DFT results

## InAuDy in P-62m
PBE results
calculated density: 11.34 g cm⁻³
E_compound − E_competing phases: -47 meV atom⁻¹
DOS(EF): 0.38 per eV per atom

## Mo3V2Li5O10 in P1
r2SCAN+U+rVV10 results
calculated density: 5.09 g cm⁻³
E_compound − E_competing phases: 25 meV atom⁻¹

## Lu3Ba2F13 in Cm
PBE results
calculated density: 5.76 g cm⁻³
E_compound − E_competing phases: 52 meV atom⁻¹
E_coh: 5.69 eV per atom

## LaSeS in P21/c
r2SCAN results
calculated density: 5.62 g cm⁻³
E_compound − E_competing phases: -15 meV atom⁻¹
E_coh: 5.24 eV per atom